{"compound": "Nb5Te2", "space_group": "No. 139", "method": "rev-vdW-DF2", "mean atomic volume [Å^3/atom]": 21}